Computed values

Formula  Space group  Method  Remark  Highest-frequency Γ mode without LO–TO splitting [cm^-1]
MoCu2  P6/mmm  EAM (force field)  without LO-TO splitting  231